crystal & space group & case & method & ΔE relative to the P$\bar{4}$m2 ordered structure (22% unlike pairs) [meV atom⁻¹] \\
\hline
Hg$_3$S$_2$Se & No. 115 & ordered, space group P$\bar{4}$m2, 44% unlike pairs & SG4 & 0.701 \\
AlGaSb$_2$ & No. 115 & ordered, space group P$\bar{4}$m2, 67% unlike pairs & PET-OMAD-S+D3(BJ) (machine-learned potential) & 2.455 \\